DFT results

Q: What does r²SCAN+U give for NaCrO2(SO4) (P21/m, No. 11)?
A: The computed least direct gap is 1.06 eV.